SrRhNiSb2 [P4/nmm, tetragonal] was studied in AM05, where its density of states within about 0.4 eV of the Fermi energy equals 0.621 states/eV per atom.

Zr6Si2BC [Amm2, orthorhombic] ((2+2) SL) was studied in DFT (PBEsol), where its density of states within about 0.4 eV of the Fermi energy equals 0.724 states/eV per atom.

ordered MnAl0.5Ga0.5 [P4/mmm, tetragonal] was studied in rVV10, where its density of states within about 0.4 eV of the Fermi energy equals 0.579 states/eV per atom, its spin polarisation in the vicinity of the Fermi level equals -33.50 %, its maximum spin magnetic moment on a single atom equals 2.396 μB, its E_MAE (easy axis > 0) equals 0.168 meV per atom, its Ku equals 2.024 MJ/m³ and its μ_orb of the most magnetic element equals 0.026 μB.

Within SG4, NbNi [P4/mmm] is found to have a density of states within about 0.4 eV of the Fermi energy of 0.913 states/eV per atom.

Ti2Pt2CuPdAu2 [P-4m2, tetragonal] ((1+1) SL) was studied in LAK, where its density of states within about 0.4 eV of the Fermi energy equals 0.541 states/eV per atom.

Within rSCAN, NbWIr6 [P-3m1, trigonal] ((2+2) SL) is found to have a density of states within about 0.4 eV of the Fermi energy of 0.474 states/eV per atom.

Within DFT (r2SCAN), inverse Heusler Fe2CoSi [F-43m] is found to have a density of states within about 0.4 eV of the Fermi energy of 0.521 states/eV per atom, a spin polarisation in the vicinity of the Fermi level of -5.34 % and a maximum spin magnetic moment on a single atom of 2.780 μB.

Within DFT (PBEsol), Sc2Zr3Ti3P4 [Pmm2] (1 + 1 superlattice) is found to have a density of states within about 0.4 eV of the Fermi energy of 0.678 states/eV per atom.

Ta2Ti2WRu3 [P4mm, tetragonal] ((2+2) SL) was studied in OFR2, where its density of states within about 0.4 eV of the Fermi energy equals 0.551 states/eV per atom.

Within DFT (r2SCAN), Ti2Tc2NiPdAl2 [P-4m2] (2 + 2 superlattice) (remark: doubtful: the average over energy may be far from the value at the Fermi level itself, and can even change the other way) is found to have a density of states within about 0.4 eV of the Fermi energy of 0.267 states/eV per atom.

rock-salt TaC was studied in rMS-RPBEl, where its density of states within about 0.4 eV of the Fermi energy equals 0.307 states/eV per atom.

NbSe2 [R3m, rhombohedral] was studied in r2SCAN+D3(BJ), where its density of states within about 0.4 eV of the Fermi energy equals 0.602 states/eV per atom.

Within DFT (PBEsol), FeNiPd3Au [Pmma, orthorhombic] ((2+2) SL) is found to have a density of states within about 0.4 eV of the Fermi energy of 0.989 states/eV per atom, a spin polarisation in the vicinity of the Fermi level of -48.61 % and a maximum spin magnetic moment on a single atom of 3.091 μB.

Within DFT (PBEsol), CaNiPdGeSi [P4/nmm, tetragonal] ((1+1) SL) is found to have a density of states within about 0.4 eV of the Fermi energy of 0.511 states/eV per atom, a polycrystalline shear modulus in the Voigt-Reuss-Hill approximation of 44.83 GPa, an aggregate Young's modulus Y (VRH) of 118.9 GPa, a c11 of 170.9 GPa, a c12 of 56.11 GPa and a c13 of 103.5 GPa.

Within vdW-DF3-opt1, A15 Mo3Si is found to have a density of states within about 0.4 eV of the Fermi energy of 0.490 states/eV per atom.

Cu4SnGeS2Te4 [Pmm2, orthorhombic] ((1+1) SL) was studied in DFT-LDA, where its density of states within about 0.4 eV of the Fermi energy equals 0.302 states/eV per atom.

Within DFT (r2SCAN), LiLaCu2P2 [P-3m1, trigonal] is found to have a density of states within about 0.4 eV of the Fermi energy of 0.079 states/eV per atom.

Within TPSS, W [Im-3m, cubic] is found to have a density of states within about 0.4 eV of the Fermi energy of 0.483 states/eV per atom.

TiAu5 [Cmmm, orthorhombic] was studied in BLYP, where its density of states within about 0.4 eV of the Fermi energy equals 0.748 states/eV per atom, its spin polarisation in the vicinity of the Fermi level equals 26.05 % and its maximum spin magnetic moment on a single atom equals 0.721 μB.

PtAuNiGa [P4/nmm, tetragonal] ((1+1) SL) was studied in DFT (r2SCAN), where its density of states within about 0.4 eV of the Fermi energy equals 0.607 states/eV per atom.

Ba2PtCuSb2 [P-6m2, hexagonal] was studied in DFT (r2SCAN), where its density of states within about 0.4 eV of the Fermi energy equals 0.410 states/eV per atom.

TaTiSi4 [P2/c, monoclinic] ((2+2) SL) was studied in SOGGA, where its density of states within about 0.4 eV of the Fermi energy equals 0.281 states/eV per atom.

Within WC, La2Y2Mg2AlGa [Pma2, orthorhombic] ((2+2) SL) is found to have a density of states within about 0.4 eV of the Fermi energy of 0.822 states/eV per atom.

CaCuAuSn2 [P2/m, monoclinic] ((1+1) SL) was studied in DFT (r2SCAN), where its density of states within about 0.4 eV of the Fermi energy equals 0.359 states/eV per atom.

Within DFT-LDA, Cu2As2SeS [P21/c, monoclinic] ((2+2) SL) is found to have a density of states within about 0.4 eV of the Fermi energy of 0.128 states/eV per atom.

Within DFT (PBEsol), TaNiPt [C2/m, monoclinic] ((2+2) SL) is found to have a density of states within about 0.4 eV of the Fermi energy of 0.500 states/eV per atom.

Within HSE12, RuAl2 [Pnma] is found to have a density of states within about 0.4 eV of the Fermi energy of 0.284 states/eV per atom.

Within DFT (r2SCAN), ScCu2Ag2Sn [P-4m2] (2 + 2 superlattice) is found to have a density of states within about 0.4 eV of the Fermi energy of 0.406 states/eV per atom.

Within OFR2, Ta2Pd5Ir5 [P2/m] (1 + 1 superlattice) is found to have a density of states within about 0.4 eV of the Fermi energy of 0.826 states/eV per atom.

LaYFe2C4 [P1, triclinic] ((2+2) SL) was studied in DFT (PBEsol) (remark: doubtful), where its density of states within about 0.4 eV of the Fermi energy equals 0.599 states/eV per atom, its spin polarisation in the vicinity of the Fermi level equals -22.46 % and its maximum spin magnetic moment on a single atom equals 0.961 μB.

VPt2Ga [P63/mmc, hexagonal] was studied in DFT (r2SCAN), where its density of states within about 0.4 eV of the Fermi energy equals 0.928 states/eV per atom, its spin polarisation in the vicinity of the Fermi level equals 50.04 % and its maximum spin magnetic moment on a single atom equals 1.478 μB.

Ba2HgSn [P4/mmm, tetragonal] was studied in DFT (r2SCAN), where its density of states within about 0.4 eV of the Fermi energy equals 0.575 states/eV per atom.